Computed values

crystal  symmetry  case  method  remark  result
stannite copper cadmium germanium selenide  -  Cl substituting for Se (ClSe), substitution level 1/16  r2SCAN  -  total magnetic moment per cell 1 Bohr magnetons; largest atomic spin magnetic moment 0.172 Bohr magnetons
GeSi5  P-6m2  As substituting for Si (site 2 of 5), 1 in 40  r2SCAN+rVV10  doubtful: it includes the strain energy of another functional's geometry  energy of substitution 0.4 eV
Sc4Zn3Al  R-3m, No. 166  (11-20)-oriented surface, 11.7 Å thin film  HSE12  -  calculated bandgap 0.0 eV
ZrGe2N4  Cc  In substituting for Zr, 16.7% In  r2SCAN+D3(BJ)  -  total magnetic moment per cell 1 Bohr magnetons; largest atomic spin magnetic moment 0.541 Bohr magnetons